Computed values

| Crystal | Case | Method | Result |
|---|---|---|---|
| 4H-CSi | substitutional hydrogen impurity at the carbon site (H_C), polytype 4H, site C(k), defect charge -1, H off-site after relaxation | DFT (r2SCAN) | shortest H–Si distance among the neighbors of H and of its initial site 1.54 Å; d(H–Si) for the 2nd closest Si neighboring H or its starting site 1.67 Å; interatomic distance from H to its 3rd nearest Si among the neighbours of H and of its original site 2.36 Å; shortest H–C distance among the neighbors of H and of its initial site 2.45 Å; interatomic distance between H and the 4th nearest of the silicon atoms neighboring it or its starting position 2.53 Å |
| beta-N4Si3 | substitutional hydrogen impurity at the nitrogen site (H_N), 2c (threefold axis) N site, charge -2, H relaxed off-site into an interstitial–vacancy pair | hybrid DFT (HSE06) | shortest H–Si distance among the neighbors of H and of its initial site 1.57 Å; d(H–Si) for the 2nd closest Si neighboring H or its starting site 1.68 Å; shortest H–N distance among the neighbors of H and of its initial site 2.15 Å; d(H–N) for the 2nd closest N neighboring H or its starting site 2.17 Å; interatomic distance from H to its 3rd nearest N among the neighbours of H and of its original site 2.36 Å; interatomic distance from H to its 3rd nearest Si among the neighbours of H and of its original site 2.47 Å |